crystal & symmetry & functional & lowest optical phonon at the zone centre (negative if imaginary) [cm⁻¹] \\
\hline
tantalum aluminum silicide Ta$_{4}$AlSi & I422 & DFT-HSE06 & 103.8 \\
Al1 C1 La1 O1 & P6$_{3}$mc & vdW-DF2 & 76.69 \\